First-principles data

Calculations on a nearest-neighbor N_O–Hf_Ga pair in beta-Ga2O3 in C2/m (charge 0, at a 4-fold site of O and a 6-fold site of Ga, C1 symmetry) with RPBE at r²SCAN's lattice yield a defect bond length d_N-Ga (shortest) of 1.847 Å.